First-principles data

- Ba₂PdPt (space group P2₁/m): r2SCAN cell volume per atom 30.1 A^3/atom
- ScPd2Zn9 (space group R-3m): r2SCAN scandium 3d density of states at the Fermi energy per eV per scandium atom 0.70, palladium 4d density of states at the Fermi energy per eV per palladium atom 0.22, zinc 3d density of states at the Fermi energy per eV per zinc atom 0.006
- Cr₃₂N₃ (space group P2/m): r2SCAN saturation magnetisation μ_0M_s 0.044 T, spin polarization of the density of states at the Fermi level -27 %
- WNi₃Pd₂ (space group Cmmm): r2SCAN interband contribution to ε_2 at 3 eV 21, interband contribution to ε_2 at 5 eV 7.0
- Hf₂Co₃Si₄ (space group Cmce): r2SCAN interband contribution to ε_2 at 3 eV 13, interband contribution to ε_2 at 5 eV 12
- CaAgAs (space group P2₁/m): r2SCAN NN Ag–As separation 2.74 Å, NN Ca–As separation 2.97 Å
- K₂CeU₂S₆ (space group C2/m): r2SCAN+rVV10 main component V_zz of the EFG tensor at K -1.30 ×10²¹ V/m², quadrupole asymmetry parameter for potassium 0.12, unsigned quadrupole coupling constant (QCC) of K 1.90 MHz, highest ν_NQR(K) 0.951 MHz
- Ho2ReC2 (space group Pnma): r2SCAN main component V_zz of the EFG tensor at Re -45.9 ×10²¹ V/m², quadrupole asymmetry parameter for rhenium 0.69, unsigned quadrupole coupling constant (QCC) of Re 2154 MHz, highest ν_NQR(Re) 600 MHz